DFT results

Au2Sr2PAs (11-20) (space group P-6m2, hexagonal), 4.4 Å film by HSE (remark: doubtful: it includes the strain energy of another functional's geometry) -> surface energy 0.77 J/m2
TiCoNiZn (space group I-4m2), (100) surface, 7.7 Å film by vdW-DF-C09 (remark: doubtful: it includes the strain energy of another functional's geometry) -> surface energy 2.85 J/m2
Be2SeTe (110) (space group I-42d, tetragonal), 5.7 Å film by GGA-PBEsol -> surface energy 0.58 J/m2
Ti2Ge (11-20) (space group P63/mmc, hexagonal), 13.4 Å film by r2SCAN+D3(BJ)+SOC -> surface energy 2.20 J/m2
La2AsBi (space group R-3m), (11-20) surface, 8.9 Å film by GGA-PBEsol -> surface energy 1.02 J/m2
Au9Ti (010) (space group C2/m, monoclinic), 4.0 Å film by PET-OMat-S (machine-learned potential) -> surface energy 0.90 J/m2
Co8Mo (001) (space group I4/mmm, tetragonal), 3.5 Å film by EAM (force field) -> surface energy 2.10 J/m2
Pt7Ti (100) (space group I4/mmm, tetragonal), 3.9 Å film by MACE-MPA-0 (machine-learned potential) -> surface energy 1.97 J/m2
GaBiSe3 (001) (space group P21/m, monoclinic), 20.0 Å film by HSE -> surface energy 0.31 J/m2
Al5Ru6Mo (001) (space group Immm, orthorhombic), 19.0 Å film by LDA (remark: doubtful: it includes the strain energy of another functional's geometry) -> surface energy 2.67 J/m2
Al7Ti3 (110) (space group C2/m, monoclinic), 3.7 Å film by EAM (force field) -> surface energy 1.34 J/m2
Al2Rh (10-10) (space group P-62m, hexagonal), 12.3 Å film by GGA-PBEsol -> surface energy 1.91 J/m2
Al4PtIr3 (110) (space group P4/mmm, tetragonal), 10.3 Å film by GGA-PBEsol -> surface energy 2.22 J/m2
Rh3Ru (100) (space group I4/mmm, tetragonal), 9.4 Å film by vdW-DF3-opt2 (remark: doubtful: it includes the strain energy of another functional's geometry) -> surface energy 2.99 J/m2
Bi2Pd (space group Fm-3m), (110) surface, 9.5 Å film by r2SCAN+SOC -> surface energy 0.48 J/m2
AuPdSc2 (110) (space group P4/mmm, tetragonal), 4.7 Å film by HISS (remark: doubtful: it includes the strain energy of another functional's geometry) -> surface energy 1.21 J/m2